At the revPBE+D3(BJ) level, ZnSe₂ [P6₃/mmc, hexagonal] shows an energy difference ΔE vs. the pyrite-type (Pa-3) polymorph of 313.2 meV atom⁻¹.